Calculated properties

According to r²SCAN ΔSCF on HSE06+D3(BJ) geometries, an O atom (bonded to 3 Hf at 1.96 to 2.19 Å; 2.3 Å from the defect's centre; 1.7 Å into the amorphous HfO2 from the interface) at an O vacancy (charge +2; 2.1 Å into the amorphous HfO2 from the interface) in a stack of non-crystalline HfO$_{2}$ on top of a single MoS$_{2}$ monolayer (remark: atoms' shifts narrowly missed their lab check; one small model of the interface) has a defect-induced shift in the O 1s binding energy of the same atom of 1.07 eV.
At the ωB97M-V//ωB97X-D3(BJ) level, the gas-phase dissociation i-C3F7⁺ → CF3CF + CF3⁺ (parent molecule: heptafluoroisopropyl radical) (remark: not checked against measurements) shows a dissociation energy at 0 K of 2.72 eV.
According to RPBE at r²SCAN's lattice, a fluorine-for-carbon substitution neighboring a phosphorus-for-carbon substitution in 4H-silicon carbide (polytype 4H, defect charge 0, local symmetry C1) (remark: the structure may be metastable in r2SCAN) has a F-Si bond distance at the defect site of 1.628 Å.
At the CCSD(T)//PBE0-D3(BJ) level, the gas-phase reaction ZnEt2 + NH3 → ZnEt(NH2) + C2H6 (remark: not checked against measurements; the barrier from the reactants' complex may be much higher) shows a single-step enthalpy barrier at 298 K from separated reactants of 104.4 kJ/mol.